formula	symmetry	system	method	remark	relative energy per 21-atom cell (above its spin state with moments of up to 0.46 μB that sum to 0.81 μB) [eV]
NbAs	I41md	free-standing 1.13 nm thick (112) film, 10 atomic layers, unlike faces with the top one Nb-terminated, with 3.2 Cl atoms/nm² adsorbed in an ordered layer on the top face, in a competing spin state with moments of up to 0.48 μB that sum to 1.25 μB	RPBE on rescaled r2SCAN geometries	functionals differ widely on its moments	0.005